compound & system & theory & remark & lowest principal static permittivity & middle principal static permittivity & highest principal static permittivity \\
\hline
perovskite SrZrO3 with 1 Ce for Zr in 8 formula units & stress-free, space group P-1, pseudocubic axes a ≤ b ≤ c, single domain at 0 K and fixed strain & PBEsol & the same calculation in r2SCAN+rVV10 missed its lab check & 34.2 & 35.2 & 44.2 \\